First-principles data

Crystal	Space group	Functional	Remark	Formation energy [eV/atom]
BaSrHf2O6	R3m, No. 160	DFT-PBE	doubtful	-3.4